Computed values

A Co(Fe) center in iron gallium silicide Fe3GaSi2 (P6/mmm, no. 191) (5.56% Co) was studied in PBEsol+DMFT, where its largest lasting magnetic moment of any d shell in the paramagnetic regime equals 1.015 Bohr magnetons and its max. d-shell μ_inst equals 1.892 Bohr magnetons.
antiperovskite AlCo3C was studied in PBEsol+DMFT, where its largest lasting magnetic moment of any d shell in the paramagnetic regime equals 0.227 Bohr magnetons and its max. d-shell μ_inst equals 1.419 Bohr magnetons.